First-principles data

compound & space group & case & functional & remark & result \\
\hline
gas-phase reaction e + NiHF → NiF + H⁺ + 2e & - & - & B2GP-PLYP-D3(BJ)//ωB97X-D3(BJ) & not checked against measurements & thermochemical threshold energy at 0 K 15.93 eV \\
monoclinic HfO2 & P21/c & vacancy of Hf, net spin 1 μB at charge -1 and 0 μB at charge -2, in a metastable form at charge -2 & HSE & one charge is never the lowest (negative U) & transition level above valence band (-1/-2) 2.44 eV; transition level below conduction band (-1/-2) 3.28 eV \\